First-principles data

Within r2SCAN with HSE06's shift, amorphous Si41Se59 (at.%) (remark: a learned potential made the glass; this method failed a lab check: Tauc gap, between like materials) is found to have a computed Tauc gap energy ET of 2.42 eV.
Within r2SCAN+D3, amorphous Ge40Te38.4Se21.6 (remark: a learned potential made the glass) is found to have a ΔEf of -0.0271 eV atom⁻¹.